Simulation summary

hybrid DFT (HSE06) run on pyrochlore Ir2Lu2O7 finished: theoretical band gap in one spin channel = 3.96 eV
DFT (r2SCAN) run on lithium oxide (LiO2) (#71) finished: net spin moment = 0.0 μB/atom
DFT (r2SCAN) run on chromium thorium selenide (CrThSe3) (#62) finished: average Cr Bader charge = 1.09 e, average Th Bader charge = 2.25 e, average Se Bader charge = -1.12 e
r2SCAN+rVV10 run on potassium calcium thulium bromide (KCaTmBr6) (#163) finished: mean atomic volume = 35 Å³ per atom
r2SCAN+U run on Sr2YCu2FeO7 (Ima2) finished: shortest Fe–O bond length = 1.87 angstrom, shortest Cu–O bond length = 1.93 angstrom, shortest Y–O bond length = 2.35 angstrom, shortest Sr–O bond length = 2.47 angstrom
DFT (r2SCAN) run on ytterbium gold silicide (YbAuSi) (#44) finished: shortest Au–Si bond length = 2.56 angstrom, shortest Yb–Si bond length = 2.97 angstrom, shortest Yb–Au bond length = 2.99 angstrom
DFT (r2SCAN) run on nickel platinum germanide (Ni15PtGe4) (#123) finished: platinum site moment = 0.34 Bohr magnetons
DFT (r2SCAN) run on La-Cu-In compound La3Cu2In3 (#12) finished: In 5s electron count per atom (filled states) = 1.2, E_F-referenced center of mass of the occupied In 5s partial DOS = -5.50 eV, In 5p electron count per atom (filled states) = 2.2, E_F-referenced center of mass of the occupied In 5p partial DOS = -1.76 eV
DFT (r2SCAN) run on lanthanum magnesium palladium silicide (LaMgPdSi2) (#119) finished: real part ε_1 of the complex permittivity for 633 nm light = 2.9, imaginary part of the dielectric function at 633 nm = 15
hybrid DFT (HSE06) run on YBaBS4 (#11) finished: theoretical minimum vertical gap between the valence and conduction bands = 2.97 eV, theoretical E_g^SOC = 2.76 eV
DFT (r2SCAN) run on Ti-Pd-Au compound TiPd4Au2 (#12) finished: single-crystal elastic constant C44 = 78.7 GPa, single-crystal elastic constant C55 = 46.5 GPa, single-crystal elastic constant C66 = 75.4 GPa, single-crystal elastic constant C15 = -11.5 GPa, single-crystal elastic constant C25 = -3.8 GPa, single-crystal elastic constant C35 = 13.6 GPa
r2SCAN+rVV10 run on Tl6Hg2SeS2 (#12) finished: DOS at the Fermi level (SOC included) = 0.007 per eV per atom
DFT (r2SCAN) run on Mn-Ni-Al compound Mn3NiAl4 (#47) finished: manganese 3d density of states at the Fermi energy per eV per manganese atom = 0.71, nickel 3d density of states at the Fermi energy per eV per nickel atom = 0.48, aluminum 3p density of states at the Fermi energy per eV per aluminum atom = 0.18
DFT (r2SCAN) run on Mg6GaBi (Amm2) finished: avg. Bader vol. (Mg) = 11.2 Å3, avg. Bader vol. (Ga) = 42.9 Å3, avg. Bader vol. (Bi) = 49.7 Å3
DFT (r2SCAN) run on GaAl (P-1) finished: single-crystal elastic constant C11 = 89.9 GPa, single-crystal elastic constant C12 = 67.8 GPa, single-crystal elastic constant C13 = 63.7 GPa, single-crystal elastic constant C22 = 96.5 GPa, single-crystal elastic constant C23 = 57.7 GPa, single-crystal elastic constant C33 = 96.9 GPa
DFT (r2SCAN) run on hafnium titanium indium boride (HfTi2InB) (#123) finished: ρλ product along the least favorable axis = 69.2 ×10⁻¹⁶ Ω m²